DFT results

α-quartz SiO2, P_O center, charge +1, spin 1, about C1 symmetry, nucleus: O with 2 Si at 1.59 to 1.64 Å, 3.09 Å from the atom with the most spin | r2SCAN on HSE06 geometries (remark: the ground state is unsure; in a test radical the isotropic part was over 25% off the all-electron value) | ¹⁷O isotropic hyperfine coupling constant: -10.6 MHz | ¹⁷O axial hyperfine parameter b with A∥ = a + 2b: -4.14 MHz
monoclinic HfO2, Al_Hf center, charge 0, spin 1/2, about C1 symmetry, nucleus: O with 3 Hf at 2.04 to 2.17 Å, 2.74 Å from the atom with the most spin | HSE (remark: a lower, rearranged state exists) | ¹⁷O isotropic hyperfine coupling constant: -8.98 MHz | ¹⁷O axial hyperfine parameter b with A∥ = a + 2b: -7.16 MHz | ¹⁷O C_Q: 1.25 MHz | asymmetry parameter η: 0.77 | atomic spin population (Voronoi partitioning): 0.039 electrons | local s-channel spin population (PAW-sphere projection): 0.001 electrons